Simulation summary

When a metal-ferroelectric-metal stack of (001)-oriented P4mm PbTiO₃ and Rh(001) electrodes at zero bias (16 cation planes thick, ending in TiO2 below and PbO above, fcc Rh strained to fit the film, abrupt single-domain model, at the bottom electrode) is calculated with spin-polarized r2SCAN+rVV10 on geometries relaxed without spin (remark: the same calculation in r2SCAN+rVV10 missed its lab check; carriers spilled into the film in r2SCAN+rVV10, so barriers and fields reflect a pinned band edge, not the interface; includes any change in the interface's bonding), the ferroelectric modulation of the electron barrier height (polarisation away from minus towards the electrode) is 1.31 eV.
When a ferroelectric o-phase (Pca21) Hf₀.₅Zr₀.₅O₂ (001) layer between two grounded Mo (110) contacts (8 cation planes thick, ordered alloy, bcc Mo strained to fit the film, abrupt single-domain model, polarization counted from cubic fluorite, with V in place of all the outermost cations and 1/2 O added for each outermost cation at its top interface, at the bottom electrode) is calculated with PBEsol on r2SCAN+rVV10 geometries (remark: the same calculation in r2SCAN+rVV10 missed its lab check; sensitive to spin; includes any change in the interface's bonding), the ferroelectric modulation of the electron barrier height (polarisation away from minus towards the electrode) is 0.20 eV.
We ran PBEsol with a finer k-mesh on r2SCAN+rVV10 geometries on a wurtzite Al₀.₈₆B₀.₁₄N(0001) capacitor with short-circuited W(111) electrodes (8 cation planes thick, ordered alloy with zigzag chains of the rarer cation, bcc W strained to fit the film, abrupt single-domain model) (remark: the same calculation in r2SCAN+rVV10 missed its lab check; includes any change in the interface's bonding) and found that its ferroelectric modulation of the electron barrier height (polarisation away from minus towards the electrode) is 0.62 eV.
We ran PBEsol on r2SCAN+rVV10 geometries on a ferroelectric o-phase (Pca21) ZrO₂ (001) layer between two grounded Ti-terminated TiN (111) contacts (8 cation planes thick, rock-salt TiN strained to fit the film, abrupt single-domain model, polarization counted from cubic fluorite, with 1 O added for each outermost cation at its top interface, at the top electrode) (remark: the same calculation in r2SCAN+rVV10 missed its lab check; includes any change in the interface's bonding) and found that its ferroelectric modulation of the electron barrier height (polarisation away from minus towards the electrode) is 0.11 eV.
We ran PBEsol on r2SCAN+rVV10 geometries on ferroelectric orthorhombic (Pca2_1) Hf₀.₅Zr₀.₅O₂(111) sandwiched between short-circuited Pt(111) electrodes (6 cation planes thick, ordered alloy, fcc Pt strained to fit the film, abrupt single-domain model, polarization counted from cubic fluorite, with 1/2 O added and 1/2 H added for each outermost cation at its top interface, at the top electrode) (remark: the same calculation in r2SCAN+rVV10 missed its lab check; an electrode reconstructed; includes any change in the interface's bonding) and found that its ferroelectric modulation of the electron barrier height (polarisation away from minus towards the electrode) is 0.13 eV.
We ran r2SCAN+rVV10 on a wurtzite Al₀.₆₇Sc₀.₃₃N(0001) capacitor with short-circuited Mo(110) electrodes (8 cation planes thick, ordered alloy with zigzag chains of the rarer cation, bcc Mo strained to fit the film, abrupt single-domain model, with 1/3 N removed and 1/3 O added for each outermost cation at its top interface, at the top electrode) (remark: this method missed its lab check; includes any change in the interface's bonding) and found that its ferroelectric modulation of the electron barrier height (polarisation away from minus towards the electrode) is 0.20 eV and its λ_eff is 0.008 Å.
When ferroelectric orthorhombic (Pca2_1) Hf₀.₅Zr₀.₅O₂(001) sandwiched between short-circuited Cu(001) electrodes (8 cation planes thick, ordered alloy, fcc Cu strained to fit the film, abrupt single-domain model, polarization counted from cubic fluorite) is calculated with r2SCAN+rVV10 (remark: this method missed its lab check; includes any change in the interface's bonding), the ferroelectric modulation of the electron barrier height (polarisation away from minus towards the electrode) is -0.36 eV and the λ_eff is -0.027 Å.
We ran r2SCAN+rVV10 on a capacitor at V = 0 (film: wurtzite Al₀.₆₇Sc₀.₃₃N (0001), both electrodes: TiN (111) with Ti termination) (8 cation planes thick, ordered alloy with zigzag chains of the rarer cation, rock-salt TiN strained to fit the film, abrupt single-domain model, with Sc in place of all the outermost cations at its top interface, at the top electrode) (remark: this method missed its lab check; the electrode is strained by up to 5.6%; carriers spilled into the film in r2SCAN+rVV10, so barriers and fields reflect a pinned band edge, not the interface; includes any change in the interface's bonding) and found that its ferroelectric modulation of the electron barrier height (polarisation away from minus towards the electrode) is -2.10 eV and its λ_eff is -0.078 Å.